| compound | space group | functional | rigidity modulus [GPa] | E [GPa] | Poisson ratio (ν) | calculated density [g/cc] | bulk modulus (K) [GPa] | universal anisotropy index A^U | lab value |
|---|---|---|---|---|---|---|---|---|---|
| TiTa2S4 | C2/m | r2SCAN meta-GGA | 64.0 | 161 | 0.26 | 7.30 | 110 | 0.40 | - |
| Y2Pt2Zn15 intermetallic | R-3m | r2SCAN meta-GGA | 46.2 | 121 | 0.31 | 8.70 | 105 | 0.39 | - |
| K2C2 | I41/acd | r2SCAN meta-GGA | 8.6 | 22.6 | 0.32 | 1.61 | 20.6 | 0.22 | density = 1.62 g/cm³ (X-ray) |
| cesium bismuth oxide Cs6Bi4O9 | P-1 | r2SCAN meta-GGA | 8.4 | 22.2 | 0.33 | 6.05 | 20.8 | 1.1 | - |
| La2ZnAl7 intermetallic | P4mm | r2SCAN meta-GGA | 38.5 | 98.4 | 0.28 | 4.25 | 74.1 | 0.44 | - |
| SrCu2GeSi | I4mm | r2SCAN meta-GGA | 55.7 | 138 | 0.23 | 5.88 | 86.2 | 0.17 | - |
| Cd2SnSiAs4 | I-42m | r2SCAN+rVV10 | 27.5 | 72.2 | 0.31 | 5.41 | 63.1 | 0.72 | - |
| zinc tin fluoride ZnSnF6 | R-3 | r2SCAN meta-GGA | 27.6 | 61.2 | 0.11 | 4.66 | 21.2 | 3.2 | - |
| Zr5FeRu4 intermetallic | P4/mmm | r2SCAN meta-GGA | 82.4 | 214 | 0.30 | 8.89 | 179 | 0.53 | - |
| Y4ScCu5 intermetallic | P4/mmm | r2SCAN meta-GGA | 38.7 | 99.6 | 0.29 | 5.97 | 78.2 | 0.01 | - |
| CuSi3P4 | Fmm2 | r2SCAN meta-GGA | 47.8 | 124 | 0.29 | 3.15 | 99.3 | 0.94 | - |
| barium tantalum oxide BaTa4O6 | P4/mmm | r2SCAN meta-GGA | 135 | 337 | 0.24 | 11.1 | 217 | 0.26 | - |